Computed values

DFT (PBEsol) predicts that the (11-20) surface of Rb2O in R-3m (4.2 Å film) (remark: doubtful: the cells may differ in a second way, such as a distortion that only some of them made, so their differences needn't come from the stated change) has a valence band maximum below the vacuum level of 1.90 eV.
DFT (PBEsol) gives a (010) slab of double perovskite Sc₂MnNiO₆ (8.0 Å thick film) (remark: not the ground state) a valence band maximum below the vacuum level of 5.15 eV.
r²SCAN+rVV10 predicts that a (110) slab of NaCuC₂ in P4/mmm (13.1 Å thick film) has a valence band maximum below the vacuum level of 5.30 eV.
r2SCAN meta-GGA gives a (001) slab of SrPb₂F₆ in Immm (12.4 Å thick film) a valence band maximum below the vacuum level of 6.49 eV.
SCAN+rVV10 gives a nanosheet of HgPtCl₆ in C2/m (2-layer slab) a valence band maximum below the vacuum level of 6.99 eV.
HISS predicts that the (110) surface of FeP4 in C2221 (8.9 Å film) has a valence band maximum below the vacuum level of 6.31 eV.
v2-sregTM gives Ni substituting for Li in a sheet of LiH2N (8.33% Ni) (remark: doubtful) a valence band maximum below the vacuum level of 3.77 eV.
r²SCAN+rVV10 predicts that the (110) surface of half-Heusler VRuSb in F-43m (8.4 Å film) has a valence band maximum below the vacuum level of 4.45 eV.